DFT results

r2SCAN+rVV10 run on SiN2 (space group Pa-3) finished: V/N = 7.3 A^3/atom
r2SCAN run on La2NiRuO6 (space group P21/c) finished: maximum magnetic moment on an individual atom = 1.57 μB, energy by which FM order is favored over the best competing order = -11 meV per magnetic atom
r2SCANh run on bixbyite In2O3 (space group Ia-3) finished: net spin moment = 0.00 μB per atom
r2SCAN run on Y2MoO5 (space group Immm) finished: V/N = 12.8 A^3/atom
spin-polarised G₀W₀@r2SCAN+U (with r2SCAN+U's spin-orbit coupling added) run on trirutile Ta2VO6, start: r²SCAN+U finished: separation between the conduction band edge and the lowest unoccupied d state (G0W0+SOC, r2SCAN+U starting point) = 0.00 eV
r2SCAN run on GeIrF8 (space group C2/c) (remark: the magnetic order is undecided) finished: maximum magnetic moment on an individual atom = 0.44 μB, magnetic polarization J = 0.09 T, energy by which FM order is favored over the best competing order = 0.0 meV per magnetic atom
HSE06 run on Sr2Fe3O6Te (space group I-42m) finished: computed min. direct gap = 2.52 eV, computed band gap including spin-orbit coupling = 2.16 eV
r2SCAN run on V3AlC2 (space group P63/mmc) finished: calculated density = 5.18 g cm⁻³, energy relative to the most stable decomposition products = 5 meV atom⁻¹, energy of cohesion = 6.07 eV atom⁻¹, total DOS at the Fermi energy = 0.49 per eV per atom
HSE06 run on CaLaAlHfO6 (space group P21) finished: computed electronic band gap = 6.61 eV
the RPA on formation and cohesion (on r2SCAN's orbitals) run on BaRh2Si2 (space group P21/c) finished: cohesive energy in the random-phase approximation = 5.24 eV atom⁻¹, energy of formation from the elements within the RPA = -0.83 eV atom⁻¹
r2SCAN+rVV10 run on lithium hydride (LiH) (space group F-43m) finished: incompressibility = 27 GPa; vs experiment: LiH (Fm-3m): bulk modulus 31.95 GPa (single crystal, 298 K, natural Li isotopes, adiabatic)
r2SCAN run on ScSn (space group I41/amd), no spin finished: V/N = 22.7 A^3/atom
r2SCAN run on Zn2BeO3 (space group Cmc21) finished: computed min. direct gap = 2.68 eV
r2SCAN run on ScGeBO5 (space group P21/c) finished: calculated density = 4.20 g cm⁻³, energy relative to the most stable decomposition products = 56 meV atom⁻¹, energy of cohesion = 6.21 eV atom⁻¹
PBEsol run on YFe2Ge2 (space group I4/mmm) finished: shear modulus μ = 66 GPa, Young modulus = 171 GPa
r2SCAN run on Ta3Mn2GaN (space group Fd-3m) finished: V/N = 13.7 A^3/atom
r2SCAN run on SrMo5O8 (space group P21/c) finished: computed min. direct gap = 0.24 eV, computed band gap including spin-orbit coupling = 0.24 eV
r2SCAN run on Ti2V5Ga (space group Fm-3m) finished: formation enthalpy = -0.10 eV atom⁻¹
r2SCAN+rVV10 run on LaTiSbS6 (space group Cmc21) finished: formation enthalpy = -1.10 eV atom⁻¹
r2SCAN run on ferric niobate (FeNbO4) (space group C2/m) finished: maximum magnetic moment on an individual atom = 3.81 μB, magnetic polarization J = 0.00 T, energy by which FM order is favored over the best competing order = -127 meV per magnetic atom
r2SCAN+rVV10 run on Rh2WO7 (space group P21) finished: V/N = 10.9 A^3/atom
r2SCAN+rVV10 run on arsenic(V) fluoride (AsF5) (space group R32), (10-14) surface plane finished: surface energy σ = 0.10 J m-2
r2SCAN+U run on Co2Au2O5 (space group P42mc) finished: calculated density = 7.92 g cm⁻³, energy relative to the most stable decomposition products = 166 meV atom⁻¹
r2SCAN run on ZrCo3Ga2 (space group P-3m1) finished: maximum magnetic moment on an individual atom = 1.21 μB, magnetic polarization J = 0.00 T, Fermi-level spin polarization magnitude = 0.00 %, energy by which FM order is favored over the best competing order = -41 meV per magnetic atom